PBEsol predicts that intermetallic NbAu2Ga (space group Cmmm, orthorhombic) has an average DOS within approximately ±0.4 eV of the Fermi level of 0.532 states/eV per atom. r2SCAN predicts that the indium aluminum gallium nitride In4AlGaN6 (space group Pm, monoclinic) (-1% uniaxial strain along [100]) has a minimum optical phonon frequency ω_min at the Γ point (imaginary modes negative) of 79.80 cm^-1. r2SCAN gives CsPbO6I (space group P312, trigonal) (at 20 GPa) a lattice constant a of 5.444 angstrom, a c-axis length of 4.974 angstrom, a calculated density of 7.324 g cm⁻³, an average nearest-neighbor distance of 1.983 angstrom, a shortest Cs nearest-neighbour distance of 2.635 angstrom and a maximum first-shell bond length around cesium of 2.635 angstrom. HSE06 predicts that SnGe5C2 (space group R3m, rhombohedral) (+1.5% biaxial strain in the (0001) plane) has a volume of 19 Å³ per atom.